Simulation summary

Q: What does HSE give for Ga on Al's site next to a vacancy of Al in wurtzite AlN (P63mc) (charge 0, spin 3/2, about Cs symmetry, nucleus: Al with 4 N at 1.86 to 1.89 Å, 3.76 Å from the atom with the most spin, mean of 2 alike) (remark: the isotropic part lacks core polarization)?
A: The principal ²⁷Al hyperfine value (smallest in size) is -7.40 MHz, the principal ²⁷Al hyperfine value (middle in size) is -8.68 MHz and the principal ²⁷Al hyperfine value (largest in size) is -8.76 MHz.